Computed values

DD-PBE0 on HSE06 geometries gives C in an interstitial position in β-trisilicon tetranitride (#176) (charge 0, spin 1, about Cs symmetry, nucleus: Si with 4 N at 1.73 to 1.74 Å, 5.25 Å from the atom with the most spin) (remark: the isotropic part lacks core polarization) an isotropic ²⁹Si hyperfine coupling a of -4.12 MHz and an axial ²⁹Si hyperfine coupling b (A∥ = a + 2b) of -0.32 MHz. PBEsol on HSE06 geometries predicts that the C-Cr pair (C_Si–Crᵢ) in elemental silicon-I (charge 0, spin 2, about Cs symmetry, nucleus: Si with 4 Si at 2.31 to 2.39 Å and 1 Cr at 2.57 Å, 2.57 Å from the atom with the most spin) (remark: the isotropic part lacks core polarization) has an isotropic ²⁹Si hyperfine coupling a of 5.97 MHz and an axial ²⁹Si hyperfine coupling b (A∥ = a + 2b) of 0.42 MHz. HSE06 gives O on the C site in 4H-carborundum (4H polytype, charge +1, spin 1/2, on the hexagonal site of C, about Cs symmetry, nucleus: Si with 4 C at 1.87 to 1.89 Å, 2.89 Å from the atom with the most spin) (remark: the isotropic part lacks core polarization) an isotropic ²⁹Si hyperfine coupling a of -22.9 MHz and an axial ²⁹Si hyperfine coupling b (A∥ = a + 2b) of -1.95 MHz. PBEsol on HSE06 geometries gives the vacancy-F pair (V_Ge–Fᵢ) in zinc-blende SiGe (#216) (an ordered alloy, charge -1, spin 1, about Cs symmetry, nucleus: Si with 1 F at 1.63 Å and 3 Si at 2.34 Å, part of the defect, 4.12 Å from the atom with the most spin) (remark: the isotropic part lacks core polarization) an isotropic ²⁹Si hyperfine coupling a of -0.56 MHz and an axial ²⁹Si hyperfine coupling b (A∥ = a + 2b) of 0.30 MHz. DD-PBE0 on HSE06 geometries predicts that B on Si's site next to a vacancy of N in Si2N2O (Cmc21) (charge -1, spin 1/2, about C1 symmetry, nucleus: Si with 1 O at 1.68 Å, 2 N at 1.81 to 1.83 Å and 1 Si at 2.48 Å, 2.92 Å from the atom with the most spin) (remark: this charge is never the stable one; the isotropic part lacks core polarization) has an isotropic ²⁹Si hyperfine coupling a of -150 MHz and an axial ²⁹Si hyperfine coupling b (A∥ = a + 2b) of -21.1 MHz. HSE06 predicts that Cu on the Si site in quartz (silicon(IV) oxide) (#154) (charge -1, spin 1, about C2 symmetry, nucleus: Si with 4 O at 1.60 to 1.62 Å, 5.91 Å from the atom with the most spin, mean of 2 alike) (remark: the isotropic part lacks core polarization) has an isotropic ²⁹Si hyperfine coupling a of -0.66 MHz and an axial ²⁹Si hyperfine coupling b (A∥ = a + 2b) of -0.15 MHz. r2SCAN on HSE06 geometries predicts that Si on Hf's site in HfSiO4 (I41/amd) (charge -1, spin 1/2, about C1 symmetry, nucleus: Si with 3 O at 1.74 to 1.78 Å, part of the defect and with the most spin) (remark: the isotropic part lacks core polarization) has an isotropic ²⁹Si hyperfine coupling a of -2598 MHz and an axial ²⁹Si hyperfine coupling b (A∥ = a + 2b) of -49.1 MHz.